DFT results

compound	space group	system	method	remark	result
Ti3NbC	C2/m, No. 12	-	r²SCAN	-	bulk modulus B0 153 GPa
La2MnO2Se2	Cmc21	(001) surface	r²SCAN	-	surface energy 0.60 J m-2
Pr4GaGe3	Pmm2, No. 25	wavelength: 633, thickness: 10	GGA-PBEsol	-	minimum plasma energy over polarizations 1.68 eV; middle principal plasma frequency normalised by the highest 0.65; spectral reflectance at 633 nm 45 %; plasmonic FOM (−Re ε/Im ε) at 633 nm 0.00; lightness in CIE L*a*b* colour space 73; color coordinate a* 1
LaAuO	P4/nmm, No. 129	-	r²SCAN	-	density 9.42 g/cm3; formation energy with respect to competing phases -14 meV per atom; atomisation energy per atom 5.80 eV per atom
Ca2Pt2In	C2/c, No. 15	-	r²SCAN	-	mean atomic volume 22.6 Å^3/atom
WSe2	R3m	-	PBEsol, with the gap widened to HSE06's	-	optical dielectric constant ε∞ with the gap opened to match HSE06 12.3; ε_static (Eg widened to the HSE06 value) 12.5
MgFe3Cr8O16	P-4m2, No. 115	-	r2SCAN+U	without LO-TO splitting	highest-frequency Γ mode without LO–TO splitting 681 cm-1
Na3InO3	P21/c, No. 14	-	r2SCAN, of the electrons alone, at long wavelengths	-	birefringence 0.027; RI 1.782